Calculated properties

Calculations on ZrNb₅CN₅ in P3m1 (under 8 GPa pressure) with PW91 yield a N(E) within ~0.4 eV of E_F of 0.410 states/eV per atom.
With AM05, we obtain for W₂Mn₃Si in P6₃/mmc a N(E) within ~0.4 eV of E_F of 1.113 states/eV per atom, a spin polarisation near the Fermi level of 30.58 % and a largest atomic spin magnetic moment of 1.145 μB.
With vdW-DF, we obtain for CaZr₄O₈ in R3̄m a N(E) within ~0.4 eV of E_F of 0.324 states/eV per atom.
With r2SCAN+rVV10, we obtain for VB₂ in P6₃/mmc a N(E) within ~0.4 eV of E_F of 0.206 states/eV per atom, a VRH shear modulus G of 245.5 GPa, an aggregate Young's modulus Y (VRH) of 568.8 GPa, an elastic stiffness c11 of 585.6 GPa, an elastic stiffness c12 of 105.5 GPa and an elastic stiffness c13 of 122.5 GPa. In the lab, VB2 (P6/mmm) shows a Young's modulus of 510 GPa.
With revPBE, we obtain for SrInGe in Pnma a N(E) within ~0.4 eV of E_F of 0.339 states/eV per atom.
Calculations on NbNi9Ga2 in P4/mmm with LAK (remark: doubtful: the average over energy may be far from the value at the Fermi level itself, and can even change the other way) yield a N(E) within ~0.4 eV of E_F of 0.516 states/eV per atom.
With DFT (r2SCAN), we obtain for PdCrO₂ in C2/m (remark: doubtful: the average over energy may be far from the value at the Fermi level itself, and can even change the other way) a N(E) within ~0.4 eV of E_F of 0.177 states/eV per atom.
Calculations on In3AlP2N2 in Cm with DFT (LDA) yield a N(E) within ~0.4 eV of E_F of 0.119 states/eV per atom.
With DFT (r2SCAN), we obtain for Ta₃Nb₂VN₆ in P3 (biaxially strained by -1.2% in the (0001) plane) a N(E) within ~0.4 eV of E_F of 0.135 states/eV per atom, an E_strain of 6.888 meV/atom and a ⟨σ_∥⟩ (tension positive) of -8.453 GPa.
Calculations on Pd3Bi2Se2 in C2/m with AM05 yield a N(E) within ~0.4 eV of E_F of 0.338 states/eV per atom.
With RPBE, we obtain for PbGe2 in P-6m2 (on the lattice of SnGe2) a N(E) within ~0.4 eV of E_F of 0.167 states/eV per atom.
Calculations on TaNb3V2N6 in P3m1 with DFT-PBE yield a N(E) within ~0.4 eV of E_F of 0.179 states/eV per atom.
Calculations on Ni₄GeSi₃ in P2₁ with DFT-PBEsol yield a N(E) within ~0.4 eV of E_F of 0.281 states/eV per atom.
Calculations on δ3-MoN (biaxially strained by +0.8% in the (0001) plane) with DFT (r2SCAN) yield a N(E) within ~0.4 eV of E_F of 0.356 states/eV per atom, an E_strain of 2.263 meV/atom and a ⟨σ_∥⟩ (tension positive) of 4.697 GPa.
With DFT (LDA), we obtain for In₄GaBSb₆ in Cm a N(E) within ~0.4 eV of E_F of 0.100 states/eV per atom.
Calculations on Nb4C3Hf in P63/mmc (-3% biaxial strain in the (0001) plane) with RPBE yield a N(E) within ~0.4 eV of E_F of 0.510 states/eV per atom.
Calculations on K4Ga4SSe7 in P3m1 with vdW-DF-cx yield a N(E) within ~0.4 eV of E_F of 0.923 states/eV per atom.
Calculations on cohenite (Fe₃C) (uniaxial strain ε = -1% along [001]) with DFT-PBE yield a N(E) within ~0.4 eV of E_F of 0.859 states/eV per atom, a spin polarisation near the Fermi level of -18.61 %, a largest atomic spin magnetic moment of 2.002 μB, an E_strain of 0.744 meV/atom and a stress along the uniaxial loading direction (positive for tension) of -2.088 GPa.
With DFT (LDA), we obtain for Ga₂NAs in Cm (biaxially strained by -1% in the (001) plane) a N(E) within ~0.4 eV of E_F of 0.078 states/eV per atom.
Calculations on NbMo₃O₈ in C222 with DFT-PBE yield a N(E) within ~0.4 eV of E_F of 0.506 states/eV per atom, a spin polarisation near the Fermi level of 48.73 % and a largest atomic spin magnetic moment of 1.714 μB.
With PW91, we obtain for Pt8In2Bi in P4/mmm a N(E) within ~0.4 eV of E_F of 0.496 states/eV per atom.
Calculations on NbTi₂Mo₃N₆ in P3m1 (under 2.5 GPa pressure) with DFT-PBEsol yield a N(E) within ~0.4 eV of E_F of 0.515 states/eV per atom.
Calculations on Zr₃AlC₂ in P6₃/mmc (in the Ti₃AlC₂ lattice) with DFT-PBE yield a N(E) within ~0.4 eV of E_F of 0.412 states/eV per atom.
With PW91, we obtain for Zr₈Al₂C₃N₃ in P3̄m1 a N(E) within ~0.4 eV of E_F of 0.383 states/eV per atom.
With r2SCAN+rVV10, we obtain for Te₂MoS₉ in Cmmm a N(E) within ~0.4 eV of E_F of 0.586 states/eV per atom.
Calculations on CoSi₂ in Cmce (in the CoGe₂ lattice) with DFT-PBEsol yield a N(E) within ~0.4 eV of E_F of 0.381 states/eV per atom.
With DFT-PBE, we obtain for LiFeAs in P4/nmm (spin polarisation off) a N(E) within ~0.4 eV of E_F of 0.633 states/eV per atom and a ΔE relative to the FM-initialized calculation of 4.15 meV per Fe atom.
Calculations on NiCo₃Si₈ in Cmmm with DFT (LDA) yield a N(E) within ~0.4 eV of E_F of 0.263 states/eV per atom.
With DFT-PBEsol, we obtain for Ti₃SiSe₈ in C2/m a N(E) within ~0.4 eV of E_F of 0.361 states/eV per atom.
Calculations on B4Ge in R-3m with revPBE (remark: doubtful) yield a N(E) within ~0.4 eV of E_F of 0.043 states/eV per atom.
Calculations on TiTa₈AlC₆ in P6̄m2 (uniaxial strain ε = -3% along [112̄0]) with RPBE (remark: doubtful: the cells may differ in a second way, such as a distortion that only some of them made, so their differences needn't come from the stated change) yield a N(E) within ~0.4 eV of E_F of 0.421 states/eV per atom, a spin polarisation near the Fermi level of 5.35 % and a largest atomic spin magnetic moment of 0.380 μB.
With DFT (LDA), we obtain for Hf5Zr2C7 in C2/m (-3% biaxial strain in the (100) plane) a N(E) within ~0.4 eV of E_F of 0.147 states/eV per atom.